Calculated properties

Calculations on the etch reaction AlF3(s) + HCOOH(g) → AlF2(HCOO)(g) + HF(g) of bulk AlF3 (R-3c) with rev-vdW-DF2//r²SCAN+rVV10 (remark: only r2SCAN+rVV10 has a lab check's verdict) yield an overall reaction energy, normalized per atom removed of 2.57 eV.
With scalar-relativistic Hartree-Fock, we obtain for an isolated neutral Zr–Sn atom pair (lowest electronic state found, head-on collision, by centre-of-mass energy) (remark: not checked against measurements) a minimum interatomic separation R_min in a collision at 1 eV of 2.295 Å, a minimum interatomic separation R_min in a collision at 3 eV of 2.128 Å, a minimum interatomic separation R_min in a collision at 10 eV of 1.845 Å, a minimum interatomic separation R_min in a collision at 30 eV of 1.549 Å, a minimum interatomic separation R_min in a collision at 100 eV of 1.224 Å and a minimum interatomic separation R_min in a collision at 300 eV of 0.947 Å.
With r²SCAN on r²SCAN+rVV10 geometries, we obtain for intact adsorbed MoO2Cl2 on Ir(111), with a quarter layer of O in fcc hollows (2×2) (coverage 0.98 per nm²) (remark: a bond of the surface opens) an adsorbate-modified work function of 6.04 eV.
Calculations on the reaction Si-CH3 + NH3 → Si-NH2 + CH4 of one molecule with one Si-CH3 bond in a-SiCN:H with 39 at.% H (modeled as Si36N22C28H54) (at one 1.87 Å bond picked as typical, with the attacked Si bonded to 2 N and 2 C, and the leaving C to 3 H and 1 Si at angles of 107°, 111° and 115° to the bond) with rev-vdW-DF2 on r²SCAN+rVV10 geometries (remark: the same calculation in r2SCAN+rVV10 missed its lab check on reaction energies; the glass is a bond-switching model) yield an E_products − E_reactants (free molecule and empty glass as reactants, byproduct removed to the gas phase) of -0.67 eV.
Calculations on the Cl_O defect in a-In-Ga-O (In/Ga = 2/1) (at an O site originally bonded to Ga at 1.87 Å, Ga at 1.89 Å, In at 2.41 Å, In at 2.47 Å) with HSE06 (relaxed in HSE06) (remark: a learned potential made the glass; not checked against measurements; one site in one model) yield a ΔE for filling V_O with ½Cl2 (q = 0 → +1, EF = E_CBM, negative if favorable) of -1.77 eV.
Calculations on the aqueous-phase conversion of [TaF2(OH)4]⁻ to [TaOF3(OH)(H2O)]⁻ by HF with release of H2O with r²SCAN-D4/SMD//B3LYP-D4 with 12 explicit outer waters (remark: not checked against measurements, and ωB97M-V/SMD's mean absolute error on binding constants is 1.8 log units) yield a logarithmic equilibrium constant log K at 25 °C of 7.2.
Calculations on HfCl4 adsorbed on CoSi2(111) (bare, Si-Co-Si termination) (1.10 nm² cell, gas at 10 Pa) with transition-state theory on r²SCAN+rVV10 (remark: not checked against measurements) yield a log10(equilibrium coverage) of the molecularly adsorbed species at 250 °C, as a fraction of sites and with reactions neglected of -2.8.
Calculations on the reaction SiH3Cl* → SiH2Cl* + H* on Si-terminated hexagonal MoSi2(10-11) with harmonic transition-state theory on RPBE//rev-vdW-DF2 (remark: a pose with a barely broken bond is lower; the saddle is mainly another motion than the bond's breaking; further bonds break past the saddle) yield a log₁₀(k_−1/s⁻¹), reverse step, per site with θ = 1 for each reacting adsorbate, T = 300 °C of 5.2.